- O_i point defect near the interface of a-Al2O3 on a-InGaZn4O7, 0.1 Å into the amorphous Al2O3 from interface 1, bonded to 2 O at charge +2, bonded to 2 Al + 3 Zn at charge -2: HISS (remark: one site in one model; shallow levels aren't counted; includes a wider rearrangement of the stack; the defect moves or rebonds away from this site) energetically favored charge state with the Fermi level at the top of the valence band of amorphous InGaZn4O7 2 e, thermodynamically stable charge state for EF at the a-InGaZn4O7 CBM -2 e
- O_i point defect near the interface of a-HfO2 on a-InGaZn4O7, 0.5 Å into the amorphous InGaZn4O7 from interface 1, bonded to 1 Ga + 1 In + 2 Zn at charge 0, bonded to 1 Ga + 1 In + 2 Zn at charge -2: TASK (remark: one site in one model; shallow levels aren't counted; includes a wider rearrangement of the stack; the defect moves or rebonds away from this site) energetically favored charge state with the Fermi level at the top of the valence band of amorphous InGaZn4O7 0.00 e, thermodynamically stable charge state for EF at the a-InGaZn4O7 CBM -2 e